DFT results

| Crystal | Symmetry | Theory | Plasma energy [eV] | Root-mean-square Fermi velocity [×10⁵ m/s] | Electrical resistivity times electron MFP [×10⁻¹⁶ Ω m²] | ħω_p,min [eV] | Largest principal plasma frequency [eV] | Electrical resistivity times electron mean free path (ρ·λ) for transport along the best axis [×10⁻¹⁶ Ω m²] |
|---|---|---|---|---|---|---|---|---|
| Ca3Au9Al2 | Immm | r2SCAN meta-GGA | 4.80 | 7.98 | 17.9 | 4.26 | 5.41 | 14.5 |